First-principles data

ordered W0.25Mo0.75S1.75Se0.25 in P3m1 by DFT-LDA → calculated Eg 0.6 eV